DFT results

Compound  Space group  Method  Remark  Result
monoclinic Bi2Rh2TiHf  Pm  r2SCAN  -  Rh–Bi nearest-neighbor distance 2.69 Å; Ti–Rh nearest-neighbor distance 2.69 Å; Hf–Rh nearest-neighbor distance 2.73 Å
cubic Pt7Ir  Fm-3m  r2SCAN  -  atomic volume 15 Å³ per atom
tetragonal YLi2PO  P4/mmm  r2SCAN  -  E_hull 30 meV atom⁻¹; cohesive energy per atom 4.64 eV per atom; calculated density 3.40 g/cm^3
CsAgTeF6  P1  HSE06  -  calculated minimum direct band gap 5.19 eV; calculated electronic band gap E_g with SOC included 5.04 eV; calculated minimum direct band gap with spin-orbit coupling 5.11 eV
La2ScVO6  P21/c  r2SCAN+U  -  net magnetic moment μ 0.0 μB per atom
trigonal In2TaTi3  P-3m1  r2SCAN  -  net magnetic moment μ 0.0 μB per atom
orthorhombic Ta2Sr2O7  Cmc2_1  r2SCAN  -  CBM effective mass 0.93 m_0
orthorhombic Fe5V3  Cmmm  r2SCAN  metallic, and in good metals electrons carry most of the heat  ratio of bulk to shear moduli (K/G) 1.45; speed of sound (longitudinal) 6.13 km s⁻¹; shear wave velocity 3.67 km s⁻¹; average sound speed v_avg 4.06 km s⁻¹; θ_D 524 K; minimum lattice thermal conductivity κ_min 1.4 W m-1 K-1
monoclinic AuRhMg  Cm  r2SCAN  -  DOS at E_F with SOC 0.55 per eV per atom
rhombohedral PtBa2Se  R-3m  r2SCAN+rVV10  -  stiffness coefficient c11 68.2 GPa; stiffness coefficient c12 23.8 GPa; stiffness coefficient c13 31.9 GPa; stiffness coefficient c33 60.9 GPa; stiffness coefficient c44 30.4 GPa; stiffness coefficient c14 11.8 GPa
hexagonal Bi2Ca3Sb  P6_3/mcm  r2SCAN+rVV10  -  Bader partial charge averaged over Ca sites 1.40 e; Bader partial charge averaged over Bi sites -1.38 e; Bader partial charge averaged over Sb sites -1.46 e
tetragonal ZnAg4Sr5  P4/mmm  r2SCAN  -  spectral reflectance R(λ) at 450 nm 51 %; spectral reflectance R(λ) at 550 nm 42 %; spectral reflectance R(λ) at 633 nm 41 %; spectral reflectance R(λ) at 650 nm 41 %
Cu3(AsF6)F6  Im-3m  r2SCAN  -  stiffness coefficient c11 184 GPa; stiffness coefficient c12 43.8 GPa; stiffness coefficient c44 19.7 GPa
Ruddlesden-Popper Ba2ZrO4  I4/mmm  r2SCAN  -  unsigned quadrupole coupling constant (QCC) of Zr 6.27 MHz; maximum zirconium nuclear quadrupole resonance (NQR) frequency 1.88 MHz
monoclinic Hg3Cs2I8  Cm  r2SCAN+rVV10  -  electric field gradient (EFG) V_zz at cesium nuclei 5.15 ×10²¹ V/m²; Cs-site field-gradient asymmetry parameter 0.18; unsigned quadrupole coupling constant (QCC) of Cs 0.427 MHz; maximum cesium nuclear quadrupole resonance (NQR) frequency 0.091 MHz
Cs3TbDy2Se6  C2/m  r2SCAN+rVV10 shifted to the HSE06 gap  -  n(589 nm, E ⊥ ab) 2.36; refractive index along the b axis at 589 nm 2.46; refractive index n_a at 589 nm 2.46
triclinic W2NbCrLi4O12  P1  r2SCAN+U  -  W–O nearest-neighbor distance 1.81 Å; Nb–O nearest-neighbor distance 1.85 Å; Li–O nearest-neighbor distance 1.94 Å; Cr–O nearest-neighbor distance 1.97 Å
Ti2MnCoPt2Al2  P-4m2  r2SCAN  -  DOS at E_F with SOC 0.14 per eV per atom; SOC-corrected cohesive energy 5.12 eV per atom
tetragonal Ir3TaLa2Si4  P-4m2  r2SCAN  -  Bader partial charge averaged over La sites 1.58 e; Bader partial charge averaged over Ta sites 1.06 e; Bader partial charge averaged over Ir sites -1.87 e; Bader partial charge averaged over Si sites 0.35 e
rhombohedral Sr6ScCrB6O18  R-3  r2SCAN+U  -  bulk modulus B_0 97 GPa
hexagonal Pt8LaCaB2  P6/mmm  r2SCAN  -  PDOS(E_F) of calcium 3d orbitals per eV per atom of Ca 0.089; PDOS(E_F) of lanthanum 5d orbitals per eV per atom of La 0.12; PDOS(E_F) of lanthanum 4f orbitals per eV per atom of La 0.027; PDOS(E_F) of platinum 5d orbitals per eV per atom of Pt 0.30; PDOS(E_F) of boron 2p orbitals per eV per atom of B 0.13
CrTiSe4  P2/m  r2SCAN+rVV10  -  local magnetic moment on Cr 2.64 μB; local magnetic moment on Ti 0.06 μB
NaLiSbCl6  P-31c  r2SCAN+rVV10  -  n-type DOS effective mass 0.98 m_0; effective density of states in the conduction band at 300 K 2.5e+19 per cm³; spacing of the two lowest conduction bands in the spin channel of the CBM 0.04 eV; separation between the spin-up and spin-down conduction band minima 3.68 eV; hole eff. mass 17 m_0; hole DOS effective mass 17 m_0
orthorhombic InZnLaS3  Pnma  r2SCAN  -  Bader partial charge averaged over La sites 1.94 e; Bader partial charge averaged over Zn sites 0.90 e; Bader partial charge averaged over In sites 0.70 e; Bader partial charge averaged over S sites -1.18 e